First-principles data

When W substituting for one Pt atom at a depth of 1.0 Å in Si-terminated PtSi(011) (indexed with b < a < c) is calculated with rev-vdW-DF2 (remark: this method missed its lab check on pure metals), the W_Pt defect formation energy with chemical potentials from solid W and solid Pt is 2.09 eV and the E_seg (vs. equivalent site 4.0 Å deep, negative when this site is preferred) is 0.61 eV.
We ran BEEF-vdW on rescaled rev-vdW-DF2 geometries on a single sulfur solute atom on a substitutional site 3.9 Å below the (100) surface of palladium (remark: the same calculation in rev-vdW-DF2 missed its lab check on pure metals) and found that its E_sub (S from H2S(g) − H2(g), Pd to Pd(s)) is 0.09 eV.
We ran RPBE on r2SCAN geometries on Mg substituting for Ti in amorphous TiN (mean of the per-site values) (remark: not checked against measurements; a learned potential made the glass) and found that its substitution energy relative to bulk Mg and bulk Ti is 1.28 eV.
We ran r2SCAN+rVV10 on rescaled rev-vdW-DF2 geometries on Sb in place of one Rh atom in the top plane of the Rh(100) surface (remark: the same calculation in rev-vdW-DF2 missed its lab check on pure metals) and found that its substitution energy of Sb for Rh (Sb referenced to gas-phase SbH3 minus 3/2 H2, Rh to solid Rh) is -3.76 eV and its E_seg (vs. equivalent site 3.7 Å deep, negative when this site is preferred) is -1.98 eV.
When P in place of one Al atom in the top plane of the Al(111) surface is calculated with BEEF-vdW on rescaled rev-vdW-DF2 geometries (remark: the same calculation in rev-vdW-DF2 missed its lab check on pure metals), the substitution energy of P for Al (P referenced to gas-phase PH3 minus 3/2 H2, Al to solid Al) is -0.05 eV and the E_seg (vs. equivalent site 4.7 Å deep, negative when this site is preferred) is -0.42 eV.
We ran RPBE on rescaled rev-vdW-DF2 geometries on Sb-substituted CoSi2(111) (Si-terminated, one Si → Sb, site depth 4.5 Å) (remark: the same calculation in rev-vdW-DF2 missed its lab check on pure metals; the thin clean slab is slightly more stable with its upper planes slid) and found that its substitution energy of Sb for Si (Sb referenced to gas-phase SbH3 minus 3/2 H2, Si to solid Si) is 0.73 eV and its E_seg (vs. equivalent site 6.1 Å deep, negative when this site is preferred) is 0.01 eV.
We ran rev-vdW-DF2 on Ta in place of one Al atom 2.5 Å below the Al/Sc-terminated Al3Sc(111) surface (remark: this method missed its lab check on pure metals) and found that its Ta_Al defect formation energy with chemical potentials from solid Ta and solid Al is 1.27 eV and its E_seg (vs. equivalent site 4.9 Å deep, negative when this site is preferred) is -0.13 eV.
We ran r2SCAN+rVV10 on rescaled rev-vdW-DF2 geometries on Sb in place of one Si atom 2.7 Å below the Si-terminated IrSi(011) surface (axes b < a < c) (remark: the same calculation in rev-vdW-DF2 missed its lab check on pure metals) and found that its substitution energy of Sb for Si (Sb referenced to gas-phase SbH3 minus 3/2 H2, Si to solid Si) is 0.18 eV.